First-principles data

sodium actinium telluride NaAcTe2, (11-20)-cut slab, about 9 Å thick ({110} on the underlying cubic axes), with Bi for the outermost Ac; MS0; EA: 3.86 eV
strontium titanium platinum oxide Sr2TiPtO6 (I4/m, No. 87), (100) facet, 11.0 Å film; r2SCAN meta-GGA; EA: 4.82 eV
Cd3S2Se (P6_3mc, No. 186), (10-10) facet, 10.9 Å film; GGA-PBEsol; EA: 4.51 eV
scandium bismuth sulfide ScBiS2 (C2/c, No. 15), (010) facet, 7.3 Å film; r2SCAN+SOC; EA: 4.40 eV
La2GeI2 (R-3m, No. 166), atomically thin sheet, 2 layers; HSE06 hybrid DFT; EA: 4.36 eV
GaAl2P2Sb (I-4m2, No. 119), (100) facet, 10.0 Å film; WC; EA: 4.48 eV
copper niobium oxide CuNb2O6, (100)-cut slab, about 11 Å thick (on the ordered crystal's own axes); GGA-PBEsol (remark: not the ground state); EA: 5.61 eV
AgBSe2, sheet; HSE06 hybrid DFT; EA: 3.90 eV
Rb2LiCrI6 (P-3m1), (10-10) surface, 6.8 Å film; GGA-PBEsol; EA: 3.97 eV
ordered CdS0.2Te0.8 (Imm2, No. 44), (100) facet, 4.5 Å film; GGA-PBEsol; EA: 3.47 eV
lutetium tungsten oxide LuWO4 (P2/c, No. 13), (010) facet, 11.0 Å film; HSE03 (remark: doubtful); EA: 3.35 eV
calcium lanthanum zirconium oxide CaLa2ZrO6 (R-3, No. 148), (10-10) facet, 5.2 Å film; r2SCAN+D3(BJ)-ATM; EA: 1.59 eV